Calculated properties

PBEsol+D3(BJ) run on Al2 Ga1 In1 O6 (space group R3) finished: formation energy per atom = -2.45 eV/atom
r2SCAN run on As1 In3 P2 (space group I4/mmm) finished: formation energy per atom = -0.10 eV/atom
LDA run on Ga8 S4 Se1 Te3, freestanding sheet finished: formation energy per atom = -0.46 eV/atom
PBE run on thortveitite-type In₂Si₂O₇ (remark: doubtful: it includes the strain energy of another functional's geometry) finished: formation energy per atom = -2.23 eV/atom
r2SCAN run on Mg3Zn2O5 (space group Immm) finished: formation energy per atom = -2.40 eV/atom
PBE run on Hf1 N3 Ti1 Zr1 (space group Imm2) (remark: doubtful: it includes the strain energy of another functional's geometry) finished: formation energy per atom = -1.75 eV/atom
LDA run on Hf1 N2 Zr1 (space group P4/mmm) (remark: doubtful: it includes the strain energy of another functional's geometry) finished: formation energy per atom = -2.41 eV/atom
LDA run on TaNbP2 (space group C2) (remark: doubtful: it includes the strain energy of another functional's geometry) finished: formation energy per atom = -1.09 eV/atom
PBEsol run on Co3B (space group Pnma) finished: formation energy per atom = -0.22 eV/atom
PBE run on Ti2PBr (space group P-6m2) finished: formation energy per atom = -0.84 eV/atom
PET-OMat-S (machine-learned potential) run on Ge1 Pb1 Si2 Sn2 (space group P3m1) finished: formation energy per atom = 0.21 eV/atom
PBE run on La3 Lu1 O6 (space group R-3) finished: formation energy per atom = -3.53 eV/atom
PW91 run on Co4 Nb4 Pb1 Sn3 (space group P-43m) (remark: doubtful: it includes the strain energy of another functional's geometry) finished: formation energy per atom = -0.25 eV/atom
LDA run on BiVC2 (space group P3m1), sheet, 1 layer (remark: doubtful: it includes the strain energy of another functional's geometry) finished: formation energy per atom = 0.94 eV/atom
rev-vdW-DF2 run on Mo1 Te4 W1 (space group Pmn2₁) (remark: doubtful: it includes the strain energy of another functional's geometry) finished: formation energy per atom = -0.11 eV/atom
r2SCAN run on C3 Ge2 Si4 Sn1 (space group P3m1) finished: formation energy per atom = 0.36 eV/atom
r²SCAN+rVV10 run on Na2WO4 (space group Fd-3m) finished: formation energy per atom = -2.36 eV/atom; vs expt.: formation enthalpy -370.2 kcal/mol (298 K)
optB86b-vdW run on WSeS (space group C2/m) (remark: doubtful: it includes the strain energy of another functional's geometry) finished: formation energy per atom = -0.77 eV/atom
PBE run on As2 K1 Mg4 Rb1 S2 (space group C222) finished: formation energy per atom = -0.80 eV/atom
SevenNet-0 (machine-learned potential) run on Ge1 Se2 Sn1 (space group Pmc2₁), freestanding sheet, 1 layer (remark: doubtful: it includes the strain energy of another functional's geometry) finished: formation energy per atom = -0.30 eV/atom
LDA run on Sc3GaBAl3N8 (space group Pm) (remark: doubtful: it includes the strain energy of another functional's geometry) finished: formation energy per atom = -1.50 eV/atom
PBEsol run on Si4 Ti1 Zr1 (space group C2/m) finished: formation energy per atom = -0.69 eV/atom
PBE run on Ag2 As1 Cl1 Tl2 (space group Pmn2₁) finished: formation energy per atom = -0.22 eV/atom
PBEsol run on Ag4 O1 S7 Si2 Zn2 (space group P1) finished: formation energy per atom = -0.62 eV/atom
vdW-DF-cx run on Nb1 S1 Se1 (space group R3m) (remark: doubtful: it includes the strain energy of another functional's geometry) finished: formation energy per atom = -1.06 eV/atom
PBE+D3(BJ) run on Cl1 Hf2 P1 S2 (space group Pm) finished: formation energy per atom = -1.39 eV/atom
r2SCAN run on Al1 Ga1 In1 Sb3 (space group P1) finished: formation energy per atom = -0.23 eV/atom
SCAN run on Bi2 S3 Sb2 Te3 (space group Cm), freestanding sheet, 1 layer (remark: doubtful: it includes the strain energy of another functional's geometry) finished: formation energy per atom = -0.15 eV/atom
r²SCAN+D3(BJ) run on Al1 As1 Bi1 In1 (space group R3m) finished: formation energy per atom = -0.20 eV/atom
PBE+D3 run on Cd2 Mg2 Se1 Te3 (space group C2) (remark: doubtful: it includes the strain energy of another functional's geometry) finished: formation energy per atom = -0.73 eV/atom
LDA run on Ag3 Ga3 Ta2 (space group P-4m2) (remark: doubtful: it includes the strain energy of another functional's geometry) finished: formation energy per atom = 0.25 eV/atom
r2SCAN run on Al1 Ga5 P3 Sb3 (space group Cm) (remark: doubtful: it includes the strain energy of another functional's geometry) finished: formation energy per atom = -0.34 eV/atom